Calculated properties

Q: What does optB88-vdW give for Ge$_\text{Pd}$ (q = 0) (4-fold site) in CaPd$_2$GaGe (space group P4/nmm) (relative to the pure elements, supercell of 30 atoms) (remark: doubtful: it includes the strain energy of another functional's geometry)?
A: The energy of formation is 1.09 eV.

Task: estimate the SevenNet-l3i5 (machine-learned potential) result for v$_\text{Al}$ (q = 0) (site 1 of 3) in TiCu$_2$Al (space group P4mm) (relative to the pure elements, supercell of 48 atoms).
Answer: energy of formation 1.74 eV

Q: What does MS1 give for a neutral O interstitial in Li4ZnN2 (space group R-3m) (28-atom cell, from the pure elements) (remark: doubtful: it includes the strain energy of another functional's geometry)?
A: The energy of formation is -0.91 eV.

Q: What does HSE06 give for v$_\text{Sr}$ (q = 0) (site 2 of 2) in Sr$_4$TiCoO$_8$ (space group Cmmm) (relative to the pure elements, supercell of 28 atoms)?
A: The energy of formation is 9.41 eV.